Calculated properties

aluminum nitride (AlN), titanium-sulfur pair (Ti$_\text{Al}$–S$_\text{N}$), charge +1, spin 1/2, about Cs symmetry, nucleus: S with 3 Al at 2.21 Å and 1 Ti at 2.36 Å, part of the defect, 2.36 Å from the atom with the most spin / DD-PBE0 on HSE06 geometries / e²Qq/h of ³³S: 0.89 MHz / net unpaired spin inside the atomic Voronoi polyhedron: 0.022 electrons
alpha-quartz silica (space group P3$_2$21), sulfur-magnesium pair (S$_\text{O}$–Mg$_\text{Si}$), charge -1, spin 1/2, about C1 symmetry, nucleus: S with 1 Si at 2.08 Å and 1 Mg at 2.53 Å, part of the defect and with the most spin / PBEsol on HSE06 geometries (remark: the sign means little, as η is near 1) / e²Qq/h of ³³S: -32.8 MHz
monoclinic HfO2 (space group P21/c), Nb on Hf's site next to S on O's site, charge -1, spin 1, on the O site with 3 Hf at a mean 2.08 Å, about C1 symmetry, nucleus: S with 1 Nb at 2.34 Å, 3 Hf at 2.37 to 3.06 Å and 1 O at 2.69 Å, part of the defect, 2.34 Å from the atom with the most spin / DD-PBE0 on HSE06 geometries / e²Qq/h of ³³S: -7.03 MHz / net unpaired spin inside the atomic Voronoi polyhedron: 0.052 electrons
alpha-quartz GeO2 (space group P3121), S on O's site, charge +1, spin 1/2, about C1 symmetry, nucleus: S with 2 Ge at 2.26 to 2.28 Å, part of the defect and with the most spin / r2SCAN on HSE06 geometries (remark: a lower, rearranged state exists) / e²Qq/h of ³³S: -24.2 MHz / net unpaired spin inside the atomic Voronoi polyhedron: 0.782 electrons